Calculated properties

compound	space group	system	functional	remark	result
amorphous TiO2 with 4.1 OH per nm²	-	reaction Ru(tmm)(CO)3 → Ru(tmm)(CO)2* + CO (Ru(tmm)(CO)3 = tricarbonyl(trimethylenemethane)ruthenium) at a full inhibitor layer of aniline (bound by aniline + OH* → C6H6N* + H2O; 2.7 per nm²), 1.46 nm² cell	optB88-vdW//r2SCAN+rVV10	not checked against measurements; from a constrained structure, not a true saddle; one patch of a glass that a learned potential made	transition-state energy relative to the separated reactants 0.54 eV; activation barrier from the adsorbed state 1.63 eV; ΔETS, inhibited minus uninhibited surface, each at its best site -0.18 eV
near-interfacial O_i defect in an a-SiO₂/a-InGaZnO₄ stack	-	1.6 Å into the amorphous SiO2 from interface 2, bonded to 2 O at charge +2, bonded to 2 Si at charge -2	HISS	one site in one model; one charge is only metastable; its depth differs with its charge; the same calculation in HSE06 missed its lab check	(+2/+1) charge transition level above the a-InGaZnO₄ VBM -0.40 eV
amorphous HfO₂ with 6.7 OH per 100 Å² of surface	-	HfCl4 adsorbed on a full inhibitor layer of aniline (bound by aniline + OH* → C6H6N* + H2O; 4.2 per nm²), less one molecule per cell,, 1.19 nm² cell	transition-state theory on r2SCAN+rVV10	not checked against measurements; it binds more strongly between the inhibitors; one patch of a glass that a learned potential made; rates may be too high at low temperature; with estimated vibrations	Arrhenius activation energy of molecular desorption at 250 °C 0.69 eV; log10 of the attempt frequency for molecular desorption in s⁻¹ at 250 °C 18.6; log10[k_des,mol (s⁻¹)] at 150 °C 10.3; log10[k_des,mol (s⁻¹)] at 250 °C 11.9; log10[k_des,mol (s⁻¹)] at 350 °C 13.0
H-transfer step from adsorbed Ir(CH₂CHCHCH₂) to the Ir(211) surface, Ir(CH₂CHCHCH₂)* → Ir(CH₂CHCCH₂)* + H*	-	-	harmonic transition-state theory on RPBE//rev-vdW-DF2	-	base-10 logarithm of the forward reaction rate constant in s⁻¹ at 200 °C 4.0; base-10 logarithm of the forward reaction rate constant in s⁻¹ at 300 °C 5.5; base-10 logarithm of the forward reaction rate constant in s⁻¹ at 400 °C 6.6; log10 kb (s⁻¹ per site, unit coverages) at 300 °C 7.3
single F atom inserted into amorphous Ti₃₅Al₁₅N₅₀	-	mean over cells, without zero-point energy	PBEsol on rescaled r2SCAN geometries	not checked against measurements; a most stable site has a host atom moved to another place, and a lower one may have been missed; a learned potential made the glass	E_sol (most stable site, per atom, vs. F₂ gas) -4.66 eV
amorphous Si3N4 with 4.3 NH2 and 4.3 NH per nm²	-	reaction [C2H3O2]* + Ru(dmbd)(CO)3 → [C2H3O2]Ru(dmbd)(CO)2* + CO (Ru(dmbd)(CO)3 = tricarbonyl(2,3-dimethylbutadiene)ruthenium) at a full inhibitor layer of acetic acid (bound by AcOH + NH2* → C2H3O2* + NH3; 4.3 per nm²), less one molecule per cell,, 1.16 nm² cell, gas at 10 Pa	transition-state theory on ωB97M-V//r2SCAN+rVV10	not checked against measurements; an unconfirmed saddle; its edge-sharing tetrahedra may be unusually reactive; one patch of a glass that a learned potential made; the slab has a lower form; with estimated vibrations	log10 of net reaction events per site per second at 150 °C, disregarding competing reactions -14.6; log10 of net reaction events per site per second at 250 °C, disregarding competing reactions -12.4; log10 of net reaction events per site per second at 350 °C, disregarding competing reactions -10.9
diamond cubic Si	Fd-3m	As on Si's site next to B on Si's site, in its lowest form at each charge	r2SCAN meta-GGA	-	lowest eigenvalue of the elastic dipole tensor in charge state 0 (positive for lattice expansion) -9.5 eV; second-largest principal component of the elastic dipole tensor for charge state 0 (positive if the defect expands the lattice) -9.5 eV; largest principal value of the elastic dipole tensor in charge state 0 (positive for lattice expansion) -8.6 eV
Cl-precovered Rh(111) (6.0 Cl per nm²) with adsorbed CH₃OH	-	1.01 nm² cell	rev-vdW-DF2	-	total net Bader charge summed over the adsorbate atoms 0.09 e; Δφ on adsorption -0.48 eV; highest harmonic vibrational frequency of the adsorbate 3471 1/cm